- Ir3Te5Se (Cm, monoclinic), +1.6% biaxial strain parallel to (010): PET-MAD-S 1.6 (machine-learned potential) volume per atom 24.1 Å³/atom
- TiCoGe (P-62m, hexagonal), +2.4% biaxial strain in (11-20), no Poisson relaxation: GGA-PBE (remark: doubtful) ΔE vs. the undeformed cell 18.46 meV atom⁻¹, avg. in-plane stress (+ = tension) 8.413 GPa